First-principles data

Compound  System  Functional  Remark  Energy relative to the O adatom [eV]
subsurface interstitial O under the ferromagnetic Co(0001) surface  the most weakly bound atom of an adsorbed layer of 4.2 O atoms/nm² (2 per cell), with the others left on the surface, most stable site 2.15 to 4.3 Å deep  rev-vdW-DF2  this method missed its lab check on pure metals  2.47